AlGa₇P₈ in F-43m; r2SCAN; peak electromechanical coupling k² of the shear thickness mode 0.2 %; thin-film piezo coefficient e31f (max.) 0.12 C/m2; highest figure of merit for piezoelectric energy harvesting 0.2 GPa
AlInCaF₆ in P312; r2SCAN; peak electromechanical coupling k² of the shear thickness mode 43.7 %; thin-film piezo coefficient e31f (max.) 1.23 C/m2; highest figure of merit for piezoelectric energy harvesting 16.5 GPa
Zr2TiNi4Sb4 in I-42m; r2SCAN; peak electromechanical coupling k² of the shear thickness mode 0.1 %; thin-film piezo coefficient e31f (max.) 0.16 C/m2; highest figure of merit for piezoelectric energy harvesting 0.12 GPa
Al₂Ag₂Te₃S in C2; r2SCAN+rVV10 and r2SCAN; peak electromechanical coupling k² of the shear thickness mode 2.1 %; thin-film piezo coefficient e31f (max.) 0.25 C/m2; highest figure of merit for piezoelectric energy harvesting 0.8 GPa
BiInO3 in Pna21; r2SCAN; peak electromechanical coupling k² of the shear thickness mode 18.3 %; thin-film piezo coefficient e31f (max.) 1.90 C/m2; highest figure of merit for piezoelectric energy harvesting 15.5 GPa
Ag2MgSnTe4 in I-42m; r2SCAN+rVV10 and r2SCAN; peak electromechanical coupling k² of the shear thickness mode 0.5 %; thin-film piezo coefficient e31f (max.) 0.11 C/m2; highest figure of merit for piezoelectric energy harvesting 0.1 GPa
Cu3VTe3Se in R3m; r2SCAN; peak electromechanical coupling k² of the shear thickness mode 1.2 %; thin-film piezo coefficient e31f (max.) 0.19 C/m2; highest figure of merit for piezoelectric energy harvesting 0.39 GPa
GaIn₇P₈ in F-43m; r2SCAN+rVV10 and r2SCAN; peak electromechanical coupling k² of the shear thickness mode 0.0 %; thin-film piezo coefficient e31f (max.) 0.02 C/m2; highest figure of merit for piezoelectric energy harvesting 0 GPa
Ag₂BaSiSe₄ in I222; r2SCAN+rVV10 and r2SCAN; peak electromechanical coupling k² of the shear thickness mode 0.3 %; thin-film piezo coefficient e31f (max.) 0.14 C/m2; highest figure of merit for piezoelectric energy harvesting 0.16 GPa
GaWMoO6 in Pc; r2SCAN+U and HSE06; peak electromechanical coupling k² of the shear thickness mode 0.4 %; thin-film piezo coefficient e31f (max.) 0.44 C/m2; highest figure of merit for piezoelectric energy harvesting 0.75 GPa
Fe₂LuO₄ in Pm; r2SCAN+U and HSE06; peak electromechanical coupling k² of the shear thickness mode 16.2 %; thin-film piezo coefficient e31f (max.) 3.19 C/m2; highest figure of merit for piezoelectric energy harvesting 24.5 GPa
Co₅V₄As₅ in I-4; r2SCAN; peak electromechanical coupling k² of the shear thickness mode 3.0 %; thin-film piezo coefficient e31f (max.) 1.00 C/m2; highest figure of merit for piezoelectric energy harvesting 3.4 GPa